First-principles data

Compound & Symmetry & Case & experiment & Method & Remark & Result \\
\hline
tetragonal CrSrF$_{4}$ & I4/mcm, tetragonal & - & - & HSE06 & without scattering by spins & lattice thermal conductivity along the a axis at room temperature from the Boltzmann transport equation with HSE06 3.46 W/(m K); phononic thermal conductivity κ$_{ph}$ parallel to the crystallographic b axis at room temperature from the BTE at the HSE06 level 3.46 W/(m K); lattice thermal cond. κ$_{latt}$ ∥ c (T = 300 K, HSE06, Boltzmann eq.) 3.91 W/(m K); isotropic average of κ$_{l}$ at room temperature in the absence of isotopic disorder (HSE06 Boltzmann transport calculation) 3.61 W/(m K); maximum directional lattice thermal conductivity κ$_{lat}$ at room temperature (BTE with HSE06 force constants) 3.91 W/(m K) \\
LiMn6O12 & P1 & - & - & r²SCAN & - & magnetic moment 0.00 μ_B/atom \\
orthorhombic Sn$_{2}$AgSe$_{3}$(110) surface & Immm, orthorhombic & - & - & r²SCAN+rVV10 & - & electron work function 4.55 eV \\
tetragonal AlTc & P4/nmm, tetragonal & - & - & r²SCAN & - & electrical resistivity of a square nanowire 8 nm wide at room temperature (r2SCAN, with any SOC correction) 69.5 μΩ-cm; Drude relaxation time at room temperature (r2SCAN, with any spin-orbit correction) 54.8 fs; electrical resistivity due to phonon scattering at 77 K in the Ziman approximation, using r2SCAN with any correction for spin-orbit interaction 2.84 μΩ-cm; ħω_p (r²SCAN) 1.93 eV; phonon-limited TCR at room temperature (r2SCAN, including any SOC correction) 0.389 % per K; ρ$_{max}$/ρ$_{min}$ over directions (r2SCAN, SOC-corrected where applicable) 1.81 \\
monoclinic CdCu$_{2}$GeTe$_{3}$Se & Cm, monoclinic & - & - & r²SCAN & - & magnetic moment 0.00 μ_B/atom \\
orthorhombic CrMgNa$_{2}$F$_{7}$ & Imma, orthorhombic & - & - & HSE06 & - & calculated direct gap E$_{g}$^dir 5.96 eV \\
orthorhombic Cu$_{2}$Y$_{2}$Si$_{3}$ & Cmcm, orthorhombic & - & - & r²SCAN & - & heat of formation -0.69 eV/atom \\
monoclinic bismuth orthoborate & P2$_{1}$/c, monoclinic & - & - & AMSET without the carriers' screening of phonons (r²SCAN's bands fitted to HSE06's, with spin-orbit coupling) & - & μ$_{h}$ (AMSET, 600 K) 3 cm²/Vs; maximum p-type power factor at 600 K from AMSET 1.6 μW/(cm K²); AMSET-predicted Seebeck coefficient α at n$_{h}$ = 10¹⁹ cm⁻³ and T = 600 K 379 μV K⁻¹; p-type zT_max at 600 K for an assumed κ$_{lat}$ 0.09; AMSET-calculated p-type mobility at 600 K along the axis with the second-highest mobility 2 cm²/Vs; hole POP scattering rate at 600 K (undoped crystal) 532.8 per ps \\
tetragonal Al$_{2}$Hf$_{3}$(211) surface & P4$_{2}$/mnm, tetragonal & - & - & r²SCAN & - & surface formation energy 2.07 J m-2 \\
tetragonal Zn$_{2}$OTe & I$\bar{4}$2d, tetragonal & - & - & HSE06 & - & calculated bandgap 1.02 eV \\
hexagonal BiCa$_{3}$N(10$\bar{1}$0) surface & P6$_{3}$/mmc, hexagonal & - & - & r²SCAN+rVV10 & - & ionisation energy 3.74 eV \\
orthorhombic Rh$_{5}$CaAs$_{2}$ & Immm, orthorhombic & - & - & r²SCAN & - & magnetic moment 0.00 μ_B/atom \\
monoclinic FeSrTeO$_{6}$(111) surface & C2, monoclinic & - & - & r²SCAN & - & surface formation energy 0.86 J m-2 \\
L21 AlCu$_{2}$Sc & - & - & - & r²SCAN, from the Fermi surface & - & mean intraband plasma frequency 5.16 eV \\
Cd4OSe3 & P-43m & - & - & r²SCAN & - & magnetic moment 0.00 μ_B/atom \\
cubic Pd$_{4}$Na$_{3}$Ge$_{4}$ & I$\bar{4}$3m, cubic & - & - & r²SCAN & - & ρ$_{ph}$(300 K) along the best-conducting direction (r2SCAN, SOC-corrected where applicable) 27.12 μΩ-cm \\
cubic BiGa$_{4}$Sb$_{3}$ & P$\bar{4}$3m, cubic & wavelength: 231, thickness: 10 & - & r²SCAN+rVV10 & - & reflectance at 231 nm 61 %; −ε$_{1}$/ε$_{2}$ at 231 nm 0.80; L* 71; a* (CIE 1976 L*a*b*) 2; b* 3; C*$_{ab}$ 3 \\
Sc5O & C2/c & - & - & r²SCAN, with independent particles & - & extinction coefficient k of the film at 193 nm 1.66; film RI at 193 nm 1.16; film thickness required to reach an optical density of 3 at 193 nm 67 nm \\
antifluorite Mg2Ge & Fm-3m & - & - & r²SCAN's bands fitted to HSE06's (with spin-orbit coupling) & - & HSE06+SOC band gap of the bands used 0.44 eV \\
tetragonal Hg$_{2}$GeSiP$_{4}$(121) surface & I$\bar{4}$, tetragonal & - & - & r²SCAN & - & surface formation energy 0.71 J m-2 \\
rhombohedral Pt$_{7}$Ba$_{3}$B$_{2}$(0001) surface & R$\bar{3}$m, rhombohedral & - & - & r²SCAN & - & surface formation energy 0.87 J m-2 \\
rock-salt SnTe & Fm-3m & - & bulk modulus = 45.7 GPa (cubic, single crystal, 80 K, from single-crystal elastic constants) & r²SCAN+rVV10 & - & incompressibility 47 GPa \\
half-Heusler TiFeTe & - & - & - & r²SCAN & - & largest principal value of the r2SCAN BTE lattice thermal conductivity tensor at room temperature 24.16 W/(m K) \\
YWN2 & P-1 & - & - & r²SCAN & - & magnetic moment 0.00 μ_B/atom \\